DFT results

Task: estimate the r2SCAN result for the Mössbauer signal from 237Np nuclei in SrNp2N4 (space group #63).
Answer: Np isomer shift δ (vs. NpAl2) -27 mm/s

Q: What does r2SCAN give for LaEu2PdPt2Pb3 (space group #38)?
A: The E_form is -0.87 eV per atom.